Relaxed structures from a DFT study of Sn on Si's site next to Zn on Si's site in Si (Fd-3m)

They can include metastable forms and reference structures, such as a clean host or a free molecule. Learned potentials proposed many of the starting structures, and made any amorphous part.

A periodic cell (Si254SnZn, charge -1, net moment 1 μB), relaxed in r2SCAN:
256
Lattice="-10.8885 10.8885 10.8885 10.8885 -10.8885 10.8885 10.8885 10.8885 -10.8885" pbc="T T T"
Si 9.527 9.529 -9.527
Si 10.896 8.174 -8.166
Si 9.537 6.816 -6.806
Si 8.157 8.168 -5.456
Si 5.447 5.448 -5.443
Si 10.891 5.445 -5.446
Si 8.165 13.609 -5.447
Si 5.441 16.312 -5.425
Si 4.086 4.098 -4.068
Si 9.531 4.084 -4.082
Si 6.805 6.808 -4.083
Si 12.248 6.803 -4.083
Si 4.081 9.527 -4.083
Si 9.513 9.525 -4.099
Si 6.794 12.248 -4.093
Si 4.085 14.955 -4.069
Si 5.447 2.723 -2.718
Si 10.891 2.72 -2.721
Si 16.334 2.728 -2.72
Si 8.165 5.444 -2.722
Si 13.615 5.432 -2.734
Si 2.721 5.453 -2.713
Si 5.443 8.168 -2.721
Si 10.869 8.169 -2.743
Si 2.72 10.887 -2.721
Si 8.149 10.886 -2.741
Si 5.442 13.599 -2.713
Si 2.724 16.313 -2.705
Si 4.082 1.362 -1.361
Si 9.537 1.36 -1.35
Si 14.972 1.365 -1.361
Si 6.805 4.083 -1.358
Si 12.248 4.083 -1.363
Si 4.082 6.811 -1.355
Si 9.528 6.802 -1.364
Si 14.935 6.805 -1.361
Si 6.805 9.527 -1.361
Si 12.231 9.506 -1.383
Si 4.082 12.242 -1.354
Si 9.501 12.25 -1.387
Si 1.362 14.962 -1.35
Si 6.802 14.972 -1.361
Si -0.001 0.002 -0.001
Si 10.896 0 0.008
Si 16.33 0.003 0.003
Si 2.72 2.723 -0.001
Si 8.157 2.71 0.002
Si 13.612 2.727 0
Si 5.443 5.445 0.002
Si 10.869 5.423 0.003
Si 2.719 8.169 0.002
Si 8.168 8.165 -0.001
Si 13.554 8.153 -0.013
Si 5.444 10.885 0.003
Si 10.856 10.883 -0.048
Si 2.722 13.603 0.008
Si 8.162 13.612 -0.003
Si 0.011 16.341 0.002
Si 12.231 6.783 1.34
Si 4.083 -1.361 1.362
Si 9.527 -1.361 1.363
Si 14.971 -1.361 1.361
Si 1.365 1.356 1.361
Si 6.798 1.353 1.362
Si 12.254 1.364 1.363
Si 17.694 1.365 1.36
Si -1.351 4.073 1.363
Si 4.081 4.083 1.361
Si 9.513 4.067 1.359
Si 14.971 4.091 1.362
Si 1.357 6.805 1.36
Si 6.805 6.805 1.361
Si 4.082 9.527 1.361
Si 9.53 9.527 1.361
Si 1.358 12.245 1.363
Si 6.805 12.25 1.362
Si -1.345 14.986 1.359
Si 4.083 14.971 1.363
Si 1.368 17.7 1.362
Si 5.441 -2.72 2.725
Si 10.887 -2.723 2.724
Si 2.724 -0.002 2.724
Si 8.165 -0.002 2.724
Si 13.612 0.001 2.72
Si 19.054 0.002 2.721
Si 0.006 2.715 2.721
Si 5.436 2.715 2.722
Si 10.888 2.723 2.723
Si 16.332 2.727 2.72
Si -2.71 5.432 2.718
Si 2.72 5.445 2.721
Si 8.149 5.425 2.72
Si 13.611 5.454 2.722
Si 10.856 8.118 2.717
Si -0.005 8.166 2.72
Si 5.444 8.169 2.719
Si 2.72 10.886 2.72
Si 8.165 10.885 2.719
Si -0.001 13.61 2.723
Si 5.445 13.611 2.724
Si -2.703 16.349 2.72
Si 2.724 16.333 2.724
Si 4.084 -4.084 4.087
Si 9.526 -4.085 4.086
Si 14.971 -4.083 4.084
Si 1.365 -1.359 4.086
Si 6.805 -1.362 4.087
Si 12.254 -1.361 4.079
Si 17.687 -1.36 4.076
Si -1.359 1.359 4.083
Si 4.081 1.357 4.086
Si 9.529 1.361 4.082
Si 14.97 1.364 4.079
Si -4.081 4.083 4.084
Si 1.362 4.081 4.083
Si 6.794 4.073 4.082
Si 12.253 4.087 4.08
Si -1.361 6.803 4.084
Si 4.082 6.812 4.076
Si 9.501 6.78 4.084
Si -4.062 9.506 4.101
Si 1.358 9.529 4.079
Si 6.805 9.528 4.084
Si -1.365 12.246 4.08
Si 4.083 12.245 4.079
Si -4.058 14.997 4.084
Si 1.361 14.97 4.082
Si 12.172 9.407 4.161
Si 2.724 -2.722 5.449
Si 13.608 -2.723 5.445
Si 0 0 5.445
Si 5.444 -0.002 5.449
Si 10.895 -0.001 5.438
Si 16.325 0 5.437
Si 2.721 2.722 5.445
Si 8.165 2.719 5.443
Si 13.61 2.723 5.444
Si 0.001 5.445 5.442
Si 10.886 5.439 5.446
Si 5.442 5.453 5.433
Si 2.722 8.174 5.437
Si 8.162 8.163 5.446
Si -0.001 10.889 5.444
Si 5.445 10.89 5.445
Si -2.717 13.612 5.446
Si 2.723 13.604 5.437
Si 5.446 -5.443 5.45
Si 8.164 -2.724 5.45
Si 13.616 8.118 5.477
Si -2.702 8.169 5.463
Si -5.397 10.883 5.477
Si 10.873 10.875 5.459
Si 9.526 -6.804 6.807
Si 6.795 -4.074 6.82
Si 12.246 -4.085 6.807
Si 4.082 -1.361 6.813
Si 9.537 -1.359 6.795
Si 1.364 1.357 6.809
Si 6.807 1.362 6.805
Si 12.251 1.361 6.803
Si -1.362 4.084 6.802
Si 4.085 4.098 6.789
Si 9.526 4.079 6.806
Si -4.08 6.802 6.804
Si 1.362 6.816 6.796
Si 6.802 6.805 6.806
Si 12.248 6.78 6.831
Si -1.345 9.525 6.82
Si 4.083 9.529 6.805
Si 9.512 9.524 6.821
Si 1.361 12.248 6.803
Si -4.058 12.25 6.831
Si 6.806 12.252 6.807
Si 4.081 14.962 6.795
Si 5.441 2.741 8.146
Si 2.724 5.461 8.147
Si 8.162 -5.44 8.171
Si 5.435 -2.713 8.192
Si 10.882 -2.724 8.168
Si 2.722 -0.001 8.176
Si 8.178 -0.005 8.154
Si -0.002 2.724 8.161
Si 10.89 2.719 8.168
Si -2.722 5.444 8.167
Si 8.166 5.445 8.166
Si -5.443 8.165 8.164
Si 0.011 8.168 8.175
Si 5.442 8.167 8.168
Si 10.887 8.163 8.171
Si -8.164 10.885 8.167
Si -2.703 10.887 8.183
Si 2.723 10.89 8.167
Si 8.157 10.889 8.176
Si 9.526 -9.525 9.526
Si 6.795 -6.791 9.537
Si 12.246 -6.804 9.526
Si 9.513 -4.074 9.537
Si 12.245 -1.362 9.527
Si 6.805 -1.325 9.528
Si 4.104 1.379 9.506
Si 9.527 1.362 9.525
Si 1.36 4.109 9.502
Si 6.808 4.082 9.525
Si -6.805 6.805 9.527
Si -1.362 6.808 9.528
Si 4.083 6.805 9.527
Si 9.527 6.805 9.531
Si -9.529 9.528 9.528
Si -4.083 9.527 9.527
Si 1.368 9.529 9.534
Si 6.799 9.528 9.534
Si 2.727 2.754 10.841
Si 8.164 -8.161 10.887
Si 5.434 -5.419 10.898
Si 10.882 -5.443 10.887
Si 8.141 -2.713 10.898
Si 10.883 -0.002 10.889
Si 5.457 0.056 10.876
Si 8.187 2.741 10.892
Si -5.446 5.445 10.889
Si -0.002 5.448 10.885
Si 5.445 5.442 10.887
Si -8.164 8.169 10.888
Si -2.724 8.168 10.889
Si 2.725 8.166 10.891
Si 8.165 8.167 10.89
Si -5.447 10.885 10.888
Zn 4.281 -1.559 12.052
Si 1.283 1.439 12.13
Si 6.827 1.379 12.228
Si -1.377 4.098 12.247
Si 4.083 4.08 12.249
Si -4.089 6.811 12.25
Si 6.805 6.805 12.249
Si 6.805 -4.083 12.286
Si 9.519 -1.361 12.25
Si 1.36 6.805 12.25
Sn 2.765 -0.043 13.567
Si 8.156 -0.001 13.61
Si -0.015 2.737 13.597
Si 5.492 2.754 13.605
Si 2.725 5.445 13.608
Si -2.732 5.454 13.611
Si 5.441 8.166 13.608
Si 5.457 -2.735 13.667
Si 4.104 -4.105 14.99
Si -1.354 1.353 14.964
Si 4.203 1.438 15.049
Si -4.082 4.084 14.975
Si 1.368 4.076 14.964
Si -2.716 2.719 16.33
Si 2.735 2.737 16.347
Si 0.003 5.438 16.33
Si 4.083 -1.362 17.691
Si 1.368 1.353 17.687
Si 0.003 2.719 19.048

A periodic cell (Si254SnZn, charge -2), relaxed in r2SCAN:
256
Lattice="-10.8885 10.8885 10.8885 10.8885 -10.8885 10.8885 10.8885 10.8885 -10.8885" pbc="T T T"
Si 8.173 10.887 -8.167
Si 10.876 8.163 -8.137
Si 9.512 6.811 -6.789
Si 6.808 9.528 -6.805
Si 10.888 5.445 -5.442
Si 16.322 5.435 -5.434
Si 8.154 8.167 -5.429
Si 5.444 10.886 -5.446
Si 10.878 10.879 -5.434
Si 9.527 4.084 -4.081
Si 14.975 4.073 -4.071
Si 6.797 6.807 -4.075
Si 12.255 6.812 -4.091
Si 4.082 9.527 -4.082
Si 9.516 9.532 -4.071
Si 6.804 12.248 -4.082
Si 5.434 2.732 -2.73
Si 10.887 2.72 -2.719
Si 16.33 2.716 -2.713
Si 2.721 5.441 -2.72
Si 8.163 5.444 -2.719
Si 13.609 5.446 -2.725
Si 5.437 8.165 -2.715
Si 10.888 8.166 -2.725
Si 2.721 10.89 -2.721
Si 8.159 10.887 -2.713
Si 5.446 13.611 -2.723
Si 4.109 1.363 -1.361
Si 9.523 1.365 -1.361
Si 14.971 1.356 -1.354
Si 1.367 4.075 -1.353
Si 6.808 4.08 -1.361
Si 12.251 4.086 -1.362
Si 4.081 6.801 -1.356
Si 9.529 6.808 -1.362
Si 1.369 9.528 -1.351
Si 6.799 9.528 -1.354
Si 4.082 12.252 -1.361
Si 1.361 14.975 -1.359
Si 4.147 17.61 -1.444
Si 5.471 0.027 -0.005
Si 10.88 -0.001 0.002
Si 16.334 -0.002 0.003
Si 2.724 2.704 0.004
Si 8.192 2.748 0.012
Si 13.608 2.722 0.002
Si 0 5.441 0
Si 5.442 5.437 0.002
Si 10.902 5.459 0.002
Si 2.725 8.164 0.005
Si 8.165 8.165 0.002
Si -0.001 10.89 0.001
Si 5.441 10.891 0.003
Si 2.723 13.615 0.002
Si 6.823 1.38 1.326
Si 9.514 -1.36 1.363
Si 14.971 -1.362 1.361
Si 1.359 1.363 1.389
Si 12.244 1.36 1.361
Si 17.696 1.361 1.362
Si 4.083 4.071 1.363
Si 9.547 4.105 1.358
Si 14.97 4.083 1.362
Si 1.364 6.801 1.361
Si 6.803 6.801 1.361
Si 12.258 6.815 1.362
Si -1.362 9.527 1.361
Si 4.081 9.528 1.361
Si 9.526 9.527 1.362
Si 1.359 12.253 1.362
Si 6.804 12.253 1.362
Si 4.08 14.983 1.36
Si 1.276 17.61 1.427
Si -1.351 20.414 1.36
Zn 4.247 -1.195 1.527
Si 5.471 -2.728 2.75
Si 10.88 -2.72 2.722
Si 16.334 -2.72 2.72
Si 8.143 -0.003 2.72
Si 13.607 -0.006 2.716
Si -0.01 2.732 2.714
Si 5.44 2.7 2.72
Si 10.884 2.722 2.724
Si 16.333 2.72 2.721
Si 2.723 5.437 2.722
Si 8.165 5.441 2.724
Si 13.61 5.445 2.724
Si 0.005 8.166 2.717
Si 5.437 8.164 2.716
Si 10.888 8.167 2.724
Si -2.725 10.886 2.724
Si 2.723 10.891 2.72
Si 8.163 10.89 2.721
Si -0.003 13.611 2.726
Si 5.441 13.618 2.721
Si -2.723 16.331 2.726
Si 2.715 0.028 2.75
Si 2.718 16.321 2.751
Si 4.109 -4.084 4.085
Si 9.523 -4.083 4.087
Si 14.971 -4.077 4.078
Si 6.823 -1.397 4.103
Si 12.244 -1.362 4.083
Si 1.359 -1.334 4.085
Si 14.971 1.348 4.071
Si -1.357 1.362 4.085
Si 4.046 1.38 4.103
Si 9.516 1.353 4.076
Si -4.084 4.084 4.083
Si 1.36 4.08 4.087
Si 6.796 4.073 4.075
Si 12.247 4.08 4.083
Si -1.355 6.807 4.077
Si 4.081 6.801 4.083
Si 9.523 6.804 4.083
Si -4.085 9.528 4.087
Si 1.366 9.528 4.078
Si 6.791 9.528 4.071
Si -1.362 12.249 4.084
Si 4.083 12.253 4.083
Si -4.085 14.972 4.084
Si 1.366 14.957 4.1
Si 10.887 -5.442 5.443
Si 16.33 -5.435 5.439
Si 2.724 -2.719 5.427
Si 13.608 -2.721 5.445
Si 5.44 -0.003 5.423
Si 10.884 0.001 5.445
Si -2.721 2.721 5.444
Si 8.162 2.719 5.442
Si 13.612 2.703 5.426
Si -5.442 5.442 5.445
Si 0.002 5.444 5.443
Si 5.444 5.441 5.445
Si 10.889 5.446 5.447
Si -2.708 8.167 5.434
Si 2.722 8.165 5.445
Si 8.146 8.168 5.426
Si 0.008 10.887 5.439
Si 5.441 10.89 5.443
Si -2.725 13.609 5.447
Si 8.191 -2.711 5.471
Si 2.732 2.748 5.471
Si -5.447 10.887 5.453
Si 2.721 13.6 5.46
Si 9.527 -6.804 6.807
Si 14.975 -6.794 6.796
Si 6.808 -4.083 6.802
Si 12.251 -4.085 6.809
Si 4.083 -1.36 6.794
Si 9.547 -1.364 6.827
Si 1.36 1.365 6.802
Si 6.796 1.353 6.796
Si 12.247 1.36 6.803
Si -1.361 4.084 6.807
Si 4.079 4.105 6.827
Si 9.524 4.081 6.804
Si 14.967 4.056 6.779
Si -4.068 6.811 6.791
Si 1.359 6.808 6.809
Si 6.803 6.804 6.803
Si 12.249 6.806 6.81
Si -6.808 9.526 6.818
Si -1.351 9.532 6.796
Si 4.082 9.527 6.806
Si 9.5 9.524 6.779
Si 1.362 12.242 6.813
Si 6.803 12.25 6.807
Si -4.083 12.251 6.811
Si 13.622 5.413 8.135
Si 10.856 8.178 8.135
Si 10.888 -8.165 8.167
Si 8.163 -5.441 8.167
Si 5.442 -2.72 8.159
Si 10.902 -2.721 8.182
Si 2.723 -0.001 8.159
Si 8.165 0.001 8.164
Si 0.002 2.72 8.167
Si 5.444 2.722 8.164
Si 10.889 2.724 8.169
Si -2.722 5.445 8.168
Si 8.167 5.446 8.169
Si 2.722 5.459 8.182
Si -5.417 8.163 8.155
Si -0.005 8.166 8.168
Si 5.445 8.167 8.167
Si -2.713 10.879 8.158
Si 2.72 10.883 8.174
Si 8.165 10.891 8.165
Si 12.165 9.593 9.444
Si 9.512 -9.512 9.534
Si 6.797 -6.798 9.53
Si 4.081 -4.079 9.524
Si 9.529 -4.085 9.53
Si 1.364 -1.362 9.524
Si 6.803 -1.362 9.524
Si -1.355 1.354 9.53
Si 4.081 1.36 9.524
Si 9.523 1.36 9.527
Si -4.068 4.068 9.534
Si 1.359 4.086 9.53
Si 6.803 4.08 9.527
Si -1.371 6.812 9.535
Si 4.082 6.815 9.538
Si 9.53 6.806 9.529
Si 1.355 9.527 9.532
Si 6.807 9.527 9.528
Si -4.083 9.554 9.527
Si 10.876 -10.86 10.886
Si 8.154 -8.151 10.889
Si 5.437 -5.438 10.888
Si 2.725 -2.718 10.887
Si 8.165 -2.721 10.888
Si 0.005 -0.006 10.888
Si 5.437 -0.006 10.886
Si -2.708 2.711 10.889
Si 2.722 2.722 10.887
Si 8.146 2.703 10.891
Si -5.417 5.433 10.886
Si -0.005 5.445 10.889
Si 5.445 5.445 10.89
Si 10.856 5.413 10.901
Si -2.741 8.169 10.892
Si 2.719 8.17 10.893
Si 8.169 8.168 10.891
Sn -8.093 8.241 10.964
Si 4.082 4.083 12.25
Si 9.5 4.057 12.247
Si 1.356 6.809 12.25
Si 9.516 -6.794 12.255
Si 6.799 -4.077 12.25
Si 4.081 -1.362 12.251
Si 6.791 1.348 12.25
Si 1.366 1.356 12.25
Si -1.351 4.073 12.255
Si -4.083 6.805 12.277
Si 6.807 6.805 12.25
Si 8.159 -5.435 13.609
Si 5.441 -2.72 13.614
Si 2.723 -0.002 13.614
Si 0.008 2.716 13.609
Si 5.441 2.72 13.613
Si -2.713 5.435 13.602
Si 2.72 5.451 13.605
Si 4.082 -4.084 14.975
Si 1.359 -1.361 14.975
Si -1.362 1.361 14.971
Si 4.083 1.36 14.976
Si -4.083 4.088 14.974
Si 1.362 4.091 14.965
Si 2.723 -2.721 16.337
Si -0.003 0.003 16.333
Si -2.725 2.724 16.332
Si 2.721 2.737 16.322
Si 1.366 1.377 17.68
Si 2.718 0.028 19.044
